- GeBi2Te4, two-dimensional structure, +1% uniaxial strain along a shortest lattice vector: DFT-PBE (remark: doubtful: the gap is so narrow that the bands may be inverted) harmonic average of the effective mass of holes over crystal directions 0.563 m_e